Calculated properties

Formula & Space group & Method & avg. Bader charge (Sr) [e] & avg. Bader charge (La) [e] & avg. Bader charge (Ag) [e] & avg. Bader charge (Zn) [e] \\
\hline
cubic SrLaAgZn & F$\bar{4}$3m & r2SCAN meta-GGA & 1.26 & 1.23 & -1.35 & -1.15 \\